Computed values

TiMoN (P4/nmm) by r2SCAN → N(E) within ~0.4 eV of E<sub>F</sub> 0.537 states/eV per atom
Fe<sub>3</sub>Al<sub>5</sub> (P4/mmm) by r2SCAN → N(E) within ~0.4 eV of E<sub>F</sub> 0.641 states/eV per atom
D022 vanadium trialuminide, substitutional gold on the vanadium site, doped with 20% gold by r2SCAN+SOC → N(E) within ~0.4 eV of E<sub>F</sub> 0.348 states/eV per atom
Ca<sub>4</sub>AgAuCu<sub>8</sub>As<sub>6</sub> (I-42m) by r2SCAN → N(E) within ~0.4 eV of E<sub>F</sub> 0.281 states/eV per atom, ΔH<sub>mix</sub> relative to Ca<sub>2</sub>AgCu<sub>4</sub>As<sub>3</sub> (P-4m2) and Ca<sub>2</sub>AuCu<sub>4</sub>As<sub>3</sub> (P-4m2) -0.427 meV/atom